[r2SCAN] Ca2Pt6AlB (R-3m): average QTAIM atomic volume of Ca = 13.0 Å^3, average QTAIM atomic volume of Pt = 23.2 Å^3, average QTAIM atomic volume of Al = 5.9 Å^3, average QTAIM atomic volume of B = 5.3 Å^3
[r2SCAN+rVV10] KInCl₄ (potassium indium chloride) (Pnna): mean energy of the filled chlorine 3p states measured from the valence band edge = -0.99 eV
[r2SCAN] Co₂NiPt intermetallic (I4̄m2): site-resolved magnetic moment (Ni) = 0.84 Bohr magnetons, site-resolved magnetic moment (Pt) = 0.40 Bohr magnetons
[HSE06] LuCd2SbO6 (R3): theoretical lowest direct bandgap = 3.42 eV, bandgap calculated with spin–orbit coupling (SOC) = 3.41 eV, theoretical minimum direct band gap with spin-orbit coupling = 3.41 eV
[r2SCAN] NbPdSi (niobium palladium silicide) (P2₁/m): real permittivity ε′ at 633 nm = 7.0, imaginary part of the dielectric constant at a wavelength of 633 nm = 24
[r2SCAN] CaAg₂ intermetallic (Imma): plasma frequency = 5.11 eV, √⟨v_F²⟩ = 8.16 ×10⁵ m/s, electrical resistivity times electron MFP = 16.0 ×10⁻¹⁶ Ω m², minimum unscreened plasma frequency = 4.58 eV, maximum plasma frequency = 5.74 eV, resistivity × MFP along the best axis = 12.6 ×10⁻¹⁶ Ω m²
[r2SCAN+rVV10] Sr₄SnTe₅ (strontium tin telluride) (I4): rigidity modulus = 22.0 GPa, E-modulus = 54.8 GPa, Poisson coefficient = 0.25, density ρ = 5.06 g/cm³, bulk modulus under hydrostatic loading = 35.9 GPa, elastic anisotropy index Aᵁ = 1.5
[r2SCAN+rVV10] C24H20AsI (I-4): average partial charge on carbon by Bader partitioning = -0.09 e, average partial charge on hydrogen by Bader partitioning = 0.08 e, average partial charge on arsenic by Bader partitioning = 1.46 e, average partial charge on iodine by Bader partitioning = -0.77 e
[r2SCAN] YCsSiO₄ (P2₁/m): average QTAIM atomic volume of Cs = 35.7 Å^3, average QTAIM atomic volume of Y = 12.9 Å^3, average QTAIM atomic volume of Si = 2.8 Å^3, average QTAIM atomic volume of O = 17.0 Å^3
[r2SCAN] Rb₃Y₂ScO₆ (rubidium yttrium scandium oxide) (C2/m): energy separation ΔE to the next valence band = 0.00 eV
[r2SCAN] Ba2Pd6AuP (C2/m): worst-axis resistivity scaling figure of merit ρ0 × λ = 71.2 ×10⁻¹⁶ Ω m²
[r2SCAN+U] Cu₂NiIrO₆ (copper nickel iridium oxide) (P1): theoretical lowest direct bandgap = 0.23 eV, bandgap calculated with spin–orbit coupling (SOC) = 0.09 eV
[r2SCAN] Rb₂Be(SO₄)₂·2H₂O (P2₁/c): theoretical lowest direct bandgap = 5.84 eV
[HSE06] K₃PS₄ (Pnma): theoretical lowest direct bandgap = 4.09 eV, bandgap calculated with spin–orbit coupling (SOC) = 4.09 eV
[r2SCAN] MgHfNiRh intermetallic (F4̄3m): reflectance dip wavelength = 640 nm, R at the reflectance dip = 33 %
[r2SCAN] MnFe₆Co₂ intermetallic (C2/m): site-resolved magnetic moment (Mn) = 3.31 Bohr magnetons, site-resolved magnetic moment (Co) = 1.96 Bohr magnetons